Q: What does ωB97X-D3(BJ) give for gaseous OsCl (name: osmium monochloride)?
A: The Os–Cl interatomic distance is 2.160 Å.